Q: What does rev-vdW-DF2//r2SCAN+rVV10 give for the reaction Cl* + aniline → NHPh* + HCl on Cl-covered m-HfO2(-111) (terminal: 2.3 nm⁻², bridging: 6.9 nm⁻²) (1.31 nm² periodic slab model) (remark: not checked against measurements; includes the strain of a crowded layer)?
A: The ΔE_rxn (separated reactants → adsorbed products) is 0.61 eV, the energy of the separated products relative to the separated reactants is 0.81 eV and the ΔE_des (gaseous product) is 0.20 eV.

Task: estimate the optB88-vdW//r2SCAN+rVV10 result for the reaction O-H* + Ir(MeCp)(chd) → O-Ir(MeCp)(chd·H)* (Ir(MeCp)(chd) = (1,3-cyclohexadiene)(methylcyclopentadienyl)iridium) on methylated amorphous SiO2 as a model for SiOCH, with 2.8 Si–CH3 nm⁻² and 1.4 OH nm⁻² (1.45 nm² periodic slab model) (remark: not checked against measurements; one patch of a glass that a learned potential made; the slab may have a lower form).
Answer: ΔE_rxn (separated reactants → adsorbed products) -0.84 eV